We ran PET-OMat-S (machine-learned potential) on SiNiGe [P63/mmc] (remark: without LO-TO splitting) and found that its highest optical phonon frequency at Γ is 285 cm^-1.
We ran DFT (PBEsol) on AgCrS2 [R3m] (+2% biaxial strain in the (0001) plane, other dimensions held) (remark: without LO-TO splitting) and found that its highest optical phonon frequency at Γ is 362 cm^-1.
We ran DFT (PBE) on WNbTe₄ [Cm] (remark: doubtful: it includes the strain energy of another functional's geometry) and found that its formation energy is -0.2 eV atom⁻¹.
When GaTaAs2Br2 [Pm] (at 1 GPa) is calculated with PBE+D3(BJ), the volume is 22 A^3/atom.
When AlYN₂ [P-6m2] is calculated with DFT-LDA (remark: doubtful), the one-third of the trace of the high-frequency dielectric tensor is 7.038.
We ran r2SCAN meta-GGA on Zn₂As₂O₇ [C2/m] (+1% uniaxial strain along [010]) and found that its hole effective mass (harmonic mean over directions) is 1.611 m_0, its strain energy is 0.360 meV per atom and its uniaxial stress σ (positive in tension) is 1.019 GPa.
We ran optB88-vdW on InAg₉Sb₂ [P-6m2] and found that its DOS within ~0.4 eV of E_F is 0.324 states/eV per atom.
When Cu₂AgCo [Pmm2] (+0.8% uniaxial strain along [001]) is calculated with PET-OMat-S (machine-learned potential), the strain energy is 0.238 meV per atom and the uniaxial stress σ (positive in tension) is 0.747 GPa.
When GaAlN2 [P3m1] (-1% biaxial strain in the (0001) plane) is calculated with DFT (PBE), the volume is 11 A^3/atom.
When WS3 [Pm-3m] (+1.2% biaxial strain in the (111) plane) is calculated with rev-vdW-DF2 (remark: without LO-TO splitting), the highest optical phonon frequency at Γ is 371 cm^-1.
We ran HSE03 on Na₃AsSe₃ [P2₁3] (-2.4% biaxial strain in the (001) plane) and found that its calculated E_g is 2.6 eV.
We ran r2SCAN meta-GGA on Ti₂ScKO₆ [I-42m] and found that its electron effective mass is 1.34 m_0.